When AlSb (100) deposited on CuInTe2 (001), fit 3 is calculated with r²SCAN+rVV10 with HSE06 band edges (remark: not checked against measurements), the hole barrier from the film into the substrate is -0.40 eV and the electron barrier from the substrate into the film is 0.33 eV.

When the SrHg (110)/Ca3VN3 (001) interface is calculated with r²SCAN+rVV10 (remark: this method failed a lab check: work of separation), the work of separation per unit area is 1.16 J/m².

When NiF2 (100) deposited on KLuS2 (10-11) is calculated with r²SCAN+rVV10 with HSE06 band edges, the hole barrier from the film into the substrate is -2.86 eV and the electron barrier from the substrate into the film is -0.16 eV.

We ran r²SCAN+rVV10 with HSE06 band edges on a Sn (100) coating on TiO2 (001) (brookite structure) and found that its n-SBH is 0.52 eV.

When CdSiAs2 (110) deposited on InGaP2 (100) [zincblende (110)] is calculated with DFT-HSE06 (remark: not checked against measurements), the hole barrier from the film into the substrate is 0.19 eV and the electron barrier from the substrate into the film is -0.14 eV.

We ran r²SCAN+rVV10 on the NbRh3 (111)/TiO2 (101) (P4_2/mnm) interface and found that its shortest film–substrate distance is 1.96 angstrom and its potential step due to the interface dipole is 0.27 eV.

We ran DFT-HSE06 on the junction between (11-21)-oriented Er3Si5 and (001)-oriented Si (remark: an idealized interface; the same calculation in r2SCAN failed its lab check) and found that its electron injection barrier at the contact is 0.77 eV and its valence-band Schottky barrier is 0.38 eV.

When WSTe on PdS2 is calculated with r²SCAN+rVV10 with HSE06 band edges, the electron barrier from the bottom layer into the top layer is 0.970 eV.

We ran r²SCAN+rVV10 with HSE06 band edges on rhombohedral BaTiO3 (11-20) deposited on AlInAs2 (100) [zincblende (110)] and found that its hole barrier from the film into the substrate is -3.94 eV and its electron barrier from the substrate into the film is -1.67 eV.

We ran r²SCAN with HSE06 band edges on the interface between CuGa2 and AlAs (001) (remark: this method failed its lab check) and found that its n-SBH is 0.90 eV and its p-SBH is 1.10 eV.

We ran r²SCAN+rVV10 on an Ir (001) coating on LaAlO3 (11−20) (rhombohedral perovskite structure) and found that its interfacial spacing d is 1.60 angstrom.

We ran r²SCAN+rVV10 on the AlGa3N4 (010) [wurtzite (11-20)]/Cu3VS4 (100) interface and found that its shortest film–substrate distance is 1.89 angstrom.

We ran r²SCAN+rVV10 on a Fe (110) coating on Y2O3 (110) (bixbyite structure) (remark: this method failed a lab check: a work of adhesion's change between two substrates) and found that its interface separation energy is 1.64 J/m², its work of adhesion (capped at twice the metal surface energy) is 1.64 J/m² and its angle of contact is 115 °.

When Pm-3m ZrRh3(111) on P-1 Mg2V2O7(001) is calculated with r²SCAN+rVV10 (remark: this method failed a lab check: work of separation), the work of separation per unit area is 1.47 J/m².

We ran r²SCAN+rVV10 on the Hf2Te (001)/cubic ZrO2 (110) interface (remark: this method failed a lab check: work of separation) and found that its work of separation per unit area is 1.08 J/m².

When Ag3Os on amorphous HfO2 is calculated with DFT-r2SCAN (remark: a learned potential made the glass; this method failed a lab check: effective work function on HfO₂), the effective work function is 4.050 eV.